Computed values

Calculations on Pb5SSe4 (R3m) (lattice fixed to that of Hg5SSe4) with PBEsol yield a lowest optical-branch frequency at the BZ center (negative for an imaginary mode) of -49.29 1/cm. With r2SCAN, we obtain for MgYNS (P4/mmm) a lowest optical-branch frequency at the BZ center (negative for an imaginary mode) of -245.3 1/cm.